Calculated properties

otherwise chlorine-terminated Si(001)-2×1 surface, reaction SiCl4(g) → SiCl3* + Cl* (dissociative adsorption) at the two atoms of one dimer (bare Si and bare Si), simulation box cross-sectional area: 2.36 nm2
functional: transition-state theory on rev-vdW-DF2//r²SCAN+rVV10
remark: r2SCAN+rVV10 missed its lab check on barriers
log10(k/s⁻¹) from the adsorbed state at 800 °C: 9.6
log10(k/s⁻¹) from the adsorbed state at 1000 °C: 9.9

otherwise uncovered (2×1) Si(001) with SB steps in the rebonded configuration, reaction CH3* + H* → CH4(g) (recombinative desorption) at two neighbouring rebonded atoms at a step's foot (Si-CH3 and Ge-H), slab model with a 4.73 nm² lateral cell
functional: transition-state theory on HSE06-D3(BJ)//r²SCAN+rVV10
remark: r2SCAN+rVV10 missed its lab check on barriers; its electronic state is in doubt; the steps were kept buckled, though a level form with spins is lower in some methods
log10 of k in 1/s for the activated step at a temperature of 400 °C: -5.9
log10 of k in 1/s for the activated step at a temperature of 600 °C: -1.5
log10 of k in 1/s for the activated step at a temperature of 800 °C: 1.3
log10 of k in 1/s for the activated step at a temperature of 1000 °C: 3.2

alpha-cristobalite SiO2 (101) surface, single silanol coverage 4.9 /nm², reaction O-H* + SiMe3Cl → O-SiMe3* + HCl (first ligand exchange), slab model with a 1.63 nm² lateral cell
functional: transition-state theory on r²SCAN+rVV10
remark: this method missed its lab check on barriers
log10(k/s⁻¹) from the adsorbed state at 300 °C: 2.5
log10(k/s⁻¹) from the adsorbed state at 400 °C: 3.9